Simulation summary

Within LAK on r2SCAN geometries, Se-substituted 3C-SiC (F-43m, 1.56% of the C sublattice, dopant concentration 7.6×10²⁰ cm⁻³) (neutral dopants arranged periodically, fixed undoped r2SCAN cell, without spin-orbit interaction) (remark: not checked against measurements) is found to have a dopant-induced shift of the lowest CBM sublevel of -0.505 eV, a Bloch spectral weight of the lowest-lying level of the split CB edge of 31 %, a ΔE_C on doping, 2nd-lowest sublevel of the split edge of -0.006 eV and a spectral weight of the second-lowest CBM-derived level of 66 %.

Within r2SCAN, crystalline GaAs (F-43m) containing 6.25 Pb_Ga impurities per hundred Ga sites (1.4×10²¹ cm⁻³) (neutral dopants arranged periodically, fixed undoped r2SCAN cell, without spin-orbit interaction) (remark: not checked against measurements; its carriers are neither clearly free nor bound; the conduction band edge is ill-defined) is found to have an energy shift upon doping of the lowest majority-spin level of the split conduction band minimum of -0.319 eV, a fraction of the majority-spin conduction-band-edge spectral weight in the lowest of its split levels of 65 %, a shift ΔE of the second-lowest CBM-derived majority-spin level upon doping of 0.219 eV and a spectral weight of the second-lowest CBM-derived level (majority spin) of 34 %.

chlorine-doped c-SrTiO3 (Pm-3m) (Cl on 2.08% of O sites, 1.0×10²¹ Cl atoms per cm³) (neutral dopants arranged periodically, fixed undoped r2SCAN cell, without spin-orbit interaction) was studied in HSE06 on r2SCAN geometries (remark: not checked against measurements; forms that distort the whole host were lower), where its dopant-induced shift of the lowest CBM sublevel equals 0.004 eV, its Bloch spectral weight of the lowest-lying level of the split CB edge equals 63 %, its ΔE_C on doping, 2nd-lowest sublevel of the split edge equals 0.061 eV and its spectral weight of the second-lowest CBM-derived level equals 33 %.

the F-43m InSb host with carbon incorporated at 1.56% of the antimony lattice positions (2.3×10²⁰ cm⁻³) (ordered neutral dopants, r2SCAN+rVV10 lattice parameters of the pristine host, spin-orbit coupling neglected) was studied in r2SCAN (remark: not checked against measurements; the doped cell's gap is inverted), where its dopant-induced shift of the lowest CBM sublevel equals -0.124 eV, its Bloch spectral weight of the lowest-lying level of the split CB edge equals 88 %, its ΔE_C on doping, 2nd-lowest sublevel of the split edge equals 0.544 eV and its spectral weight of the second-lowest CBM-derived level equals 8 %.

Within HSE06 on r2SCAN geometries, bulk Ge (Fd-3m) containing Mn_Ge defects at a site fraction of 1.56% (6.8×10²⁰ cm⁻³) (periodic charge-neutral doping, pristine r2SCAN lattice constants, SOC not included, using the L-valley conduction band edge) (remark: not checked against measurements; its carriers are neither clearly free nor bound) is found to have an energy shift of the lowest minority-spin split CBM level relative to the undoped host of -0.017 eV, a spectral weight w of the lowest-lying sublevel of the minority-spin conduction-band edge of 7 %, a shift due to doping of the second-lowest minority-spin level arising from the splitting of the conduction band minimum (CBM) of 0.041 eV, a host CBM character of the second-lowest CBM-derived minority-spin level of 72 %, a change on doping of the energy of the third-lowest level split off the conduction band edge, minority-spin channel of 0.313 eV and a spectral weight of the third-lowest CBM-derived level (minority spin) of 11 %.

Within LAK on r2SCAN geometries, the F-43m AlSb host with sulfur incorporated at 3.12% of the antimony lattice positions (5.4×10²⁰ cm⁻³) (ordered neutral dopants, r2SCAN+rVV10 lattice parameters of the pristine host, spin-orbit coupling neglected) (remark: not checked against measurements; its carriers are neither clearly free nor bound; the conduction band edge is ill-defined) is found to have a dopant-induced shift of the lowest CBM sublevel of -0.166 eV, a Bloch spectral weight of the lowest-lying level of the split CB edge of 33 %, a ΔE_C on doping, 2nd-lowest sublevel of the split edge of 0.043 eV and a spectral weight of the second-lowest CBM-derived level of 63 %.

heavily silicon-doped AlN (P63mc, 2.78% of the aluminum replaced, 1.3×10²¹ dopant atoms/cm³) (q = 0 dopants in a periodic supercell, undoped-host r2SCAN lattice parameters, site symmetry C_s, scalar-relativistic) was studied in LAK on r2SCAN geometries (remark: not checked against measurements; another form is close in energy, and other methods may prefer it), where its energy shift upon doping of the lowest majority-spin level of the split conduction band minimum equals -1.195 eV, its fraction of the majority-spin conduction-band-edge spectral weight in the lowest of its split levels equals 16 %, its shift ΔE of the second-lowest CBM-derived majority-spin level upon doping equals 0.024 eV and its spectral weight of the second-lowest CBM-derived level (majority spin) equals 79 %.

Within HSE06 on r2SCAN geometries, GaAlAs2 (P-4m2) with S on 6.25% of the As sites (1.4×10²¹ cm⁻³) (ordered alloy, periodic array of neutral dopants, at the undoped r2SCAN lattice, no spin-orbit coupling) (remark: not checked against measurements) is found to have a dopant-induced shift of the lowest CBM sublevel of -0.234 eV, a Bloch spectral weight of the lowest-lying level of the split CB edge of 47 %, a ΔE_C on doping, 2nd-lowest sublevel of the split edge of -0.062 eV and a spectral weight of the second-lowest CBM-derived level of 49 %.